Calculations on monoclinic In$_2$Al$_3$GaP$_4$As$_2$ (C2) with optB88-vdW (remark: doubtful: it includes the strain energy of another functional's geometry) yield a mixing enthalpy with respect to Imm2 InAl$_2$P$_2$As and Imm2 InGa$_2$P$_2$As of 4.337 meV atom⁻¹. Calculations on InAlGaP2As (C2) with r2SCANh yield a mixing enthalpy with respect to Imm2 InAl$_2$P$_2$As and Imm2 InGa$_2$P$_2$As of 1.787 meV atom⁻¹.